Computed values

| Compound | Symmetry | System | Theory | Volume [Å³/atom] |
|---|---|---|---|---|
| La$_{2}$AsO$_{2}$ | I4/mmm | - | r2SCAN | 21.5 |
| PbGe$_{2}$Si$_{5}$ | Cm | - | LDA | 21.8 |
| Al$_{2}$B$_{3}$N$_{5}$ | I-4m2 | at a pressure of 10 GPa | r2SCAN | 7.3 |
| FrRbSeS$_{3}$ | Cm | - | SG4 | 30.7 |
| La4Al3Ga | Cm | - | PBEsol | 27.7 |
| ScGaTe$_{3}$ | Cmc2$_{1}$ | - | r²SCAN+D3(BJ) | 31.1 |
| Ge$_{4}$AsP$_{3}$ | I4mm | at a pressure of 6 GPa | r²SCAN+SOC | 17.3 |
| stannite-type Cu$_{2}$CdSnTe$_{4}$ | - | - | BEEF-vdW | 32.1 |
| TiCu$_{5}$ | Cmmm | - | MACE-MPA-0 (machine-learned potential) | 12.9 |
| AgCu$_{6}$In | P-6m2 | - | LDA | 12.8 |
| Y$_{4}$Te$_{3}$SeS$_{3}$ | C2 | - | r²SCAN+SOC | 28.5 |
| NaBaIrH$_{6}$ | F-43m | - | PBEsol | 12.7 |
| MgCdSSe | P4/mmm | - | r2SCAN | 20.6 |
| XA-type Fe$_{2}$CoSi | - | biaxially strained by -0.75% in the (001) plane | SCAN+rVV10 | 10.5 |
| MgBeGe$_{2}$P$_{4}$ | I-4 | biaxially strained by -2.4% in the (001) plane | CHGNet 0.3.0+D3(BJ) (machine-learned potential) | 19.1 |
| Zn$_{3}$S$_{2}$Se | P6$_{3}$mc | - | PET-MAD-S 1.6 (machine-learned potential) | 20.6 |